Computed values

With r²SCAN, we obtain for Ba3SrMg2Si4O14 [Cm] an elastic constant (C46) of -1.4 GPa.
Calculations on Pd4Sb4TiZr2 [I-42m, No. 121] with r²SCAN yield an elastic constant (C11) of 159 GPa, an elastic constant (C12) of 91.1 GPa, an elastic constant (C13) of 88.8 GPa, an elastic constant (C33) of 164 GPa, an elastic constant (C44) of 49.6 GPa and an elastic constant (C66) of 57.1 GPa.